Within HSE06, C on O's site next to Ca on Al's site in alpha-Al2O3 (R-3c) (charge -1, spin 1, about C1 symmetry, nucleus: O with 4 Al at 1.85 to 1.97 Å, 2.66 Å from the atom with the most spin) is found to have an isotropic hyperfine interaction with the oxygen-17 nucleus of -16.3 MHz, a uniaxial hyperfine constant b of the oxygen-17 nucleus (A∥ = a + 2b) of -3.62 MHz, a ¹⁷O quadrupole coupling constant of 2.16 MHz, a nuclear quadrupole coupling asymmetry η of 0.39, a net spin within the atom's Voronoi cell of 0.046 electrons and a N$_{s}$↑ − N$_{s}$↓ in the atom's PAW sphere of 0.004 electrons.